Calculated properties

At the DFT (PBEsol) level, tetragonal AgTbTe2 [P-421m, #113] (at 1 GPa) shows a net magnetization of 0.00 μB per atom.